Calculated properties

AlMn₂Ni₃S₈ (space group R3̄m, #166) by rMS-RPBEl => mean density of states in a window of roughly ±0.4 eV centred on EF 0.436 states/eV per atom, spin polarisation near the Fermi level -53.53 %, maximum local spin moment 4.011 μ_B
Se₇Ta₂TeTi₂ (space group Pm, #6) by HSE06+D3(BJ) => mean density of states in a window of roughly ±0.4 eV centred on EF 0.318 states/eV per atom
GeTe5 (space group Cmcm) by r2SCAN+rVV10 (remark: doubtful) => mean density of states in a window of roughly ±0.4 eV centred on EF 0.441 states/eV per atom
Hf₄In₅Pt₂ (space group P2/m, #10) by MS-B86bl => mean density of states in a window of roughly ±0.4 eV centred on EF 0.475 states/eV per atom